| Crystal | Space group | System | Method | Remark | Result |
|---|---|---|---|---|---|
| α-Ti | P63/mmc | Ti migration by the vacancy mechanism, path: a nearest-neighbour hop in the basal plane | DFT-PBEsol | - | activation energy for migration 0.52 eV |
| cubic ZrC | Fm3̄m, #225 | Cu diffusing by the vacancy mechanism, substitutional on the C site, paired with V_C | optB86b-vdW on r2SCAN geometries | not checked against measurements; activation energies built on it missed their lab check | migration barrier in all three dimensions 3.05 eV; highest saddle-point energy for solute jumps, relative to the most stable solute–vacancy pair 1.63 eV |
| fluorite-type CoSi₂ | Fm3̄m, #225 | Si-vacancy-assisted migration of Si-site B, path: the lowest for long-range travel | DFT-PBEsol | not checked against measurements | activation energy for migration 1.27 eV |
| MgO | - | O-vacancy-assisted migration of O-site F, path: the lowest for long-range travel, charge +1 | hybrid DFT (HSE06) | not checked against measurements | activation energy for migration 4.06 eV |
| trigonal Cu₂Al₃ | P3̄m1, #164 | V_Al center | RPBE | the same calculation in r2SCAN missed its lab check on diffusion in compounds; its lowest form is Cu vacancy plus Cu on Al's site | in-plane migration energy Em (⊥ c) 0.76 eV; activation energy for diffusion in the basal plane (formation + migration), stoichiometric crystal at 300 °C 0.93 eV; basal-plane migration barrier relative to the lowest metastable state on the path 0.62 eV; migration barrier along c 0.83 eV; activation energy for diffusion along c (formation + migration), stoichiometric crystal at 300 °C 1.01 eV; migration barrier along the c axis relative to the lowest metastable state on the path 0.69 eV |
| cubic Mo | Im3̄m, #229 | Mo divacancy | RPBE | the same calculation in r2SCAN missed its lab check on diffusion in compounds, but not in pure metals | activation energy for migration 1.15 eV; activation energy for diffusion, including defect formation and migration 6.64 eV |
| cubic ZrN | Fm3̄m, #225 | interstitial Ni (Niᵢ) diffusion | RPBE on r2SCAN geometries | not checked against measurements | migration barrier in all three dimensions 0.42 eV; highest saddle-point energy along the Ni diffusion path relative to bulk Ni 6.13 eV |
| tetragonal Re₂Al | I4/mmm, #139 | Reᵢ center | DFT-PBEsol | the same calculation in r2SCAN missed its lab check on diffusion in compounds; a lower path may exist | in-plane migration energy Em (⊥ c) 0.78 eV; activation energy for diffusion in the basal plane (formation + migration), stoichiometric crystal at 300 °C 8.97 eV; basal-plane migration barrier relative to the lowest metastable state on the path 0.30 eV; migration barrier along c 0.79 eV; activation energy for diffusion along c (formation + migration), stoichiometric crystal at 300 °C 8.97 eV |
| MoN | Pnma | Mo migration by the vacancy mechanism, self-diffusion, axes b < c < a | PBEsol on r2SCAN geometries | not checked against measurements; the perfect host can distort, which makes this less sure; a lower path may be missing; activation energies built on it missed their lab check | migration barrier in all three dimensions 3.07 eV |
| tetragonal Os₂Al₃ | I4/mmm, #139 | Alᵢ center | DFT-PBEsol | the same calculation in r2SCAN missed its lab check on diffusion in compounds; a lower path may exist; uses lower magnetic states in which it wasn't relaxed | migration barrier along c 1.94 eV; activation energy for diffusion along c (formation + migration), stoichiometric crystal at 300 °C 7.07 eV |
| α-Al2O3 | R-3c | Cl migration by the vacancy mechanism, path: the lowest for long-range travel, on O's site, paired with a vacancy of O, charge +3 | DFT (r2SCAN) | the pair may not be bound; not checked against measurements | activation energy for migration 2.21 eV |
| α-quartz SiO₂ | P3₂21, #154 | interstitial Au (Auᵢ) diffusion, path: the lowest for long-range travel along one line, charge +1 | hybrid DFT (HSE06) | not checked against measurements | activation energy for migration 0.14 eV |
| hexagonal Ru | P6₃/mmc, #194 | migration of the Ru vacancy, diffusion of the material's own atoms | optB86b-vdW on r2SCAN geometries | not checked against measurements | migration barrier in all three dimensions 2.29 eV |
| Ti atom adsorbed on the Al-terminated (110) surface of D0_22 Al₃Ti | - | ideal surface with the energetically preferred termination | RPBE | the same calculation in r2SCAN missed its lab check on pure metals' adatoms; its lowest form is Ti on Al's site plus Al adatom; uses lower magnetic states in which it wasn't relaxed | migration energy barrier in the [1̄10] direction 0.77 eV; diffusion activation energy Q = E_f + Em along [1̄10], stoichiometric crystal at 300 °C 2.14 eV; transition-state energy above the lowest-lying metastable state on the migration path along [1̄10] 0.33 eV |
| diffusion of the Co self-interstitial along the coincidence interface of B20 CoSi(001) with Ru(0001) | - | 5:15 coincidence cell, rotation angle 11.6°, Ru strained by 2.5% and -1.4% | DFT (r2SCAN) | this method missed its lab check; an idealized interface; the defect's lowest form includes an antisite, and might come apart; the host has moments that may be an artifact; not relaxed in its magnetic state; the interface was relaxed in a higher electronic state | energy barrier to migration along [100] 1.89 eV; energy barrier to migration along [010] 1.89 eV; minimum migration barrier over directions, relative to the bulk value 0.49 eV; migration barrier in the easiest direction minus the bulk's, plus the segregation energy -2.37 eV |
| hexagonal TaSi₂ | P6₂22, #180 | Pt diffusing by the vacancy mechanism, substitutional on the Ta site, paired with V_Ta | PBEsol on r2SCAN geometries | not checked against measurements; an upper bound; activation energies built on it missed their lab check | activation energy for migration in the [001] direction 5.65 eV; upper bound on the migration barrier for three-dimensional diffusion 6.00 eV; highest saddle-point energy for solute jumps, relative to the most stable solute–vacancy pair 1.96 eV |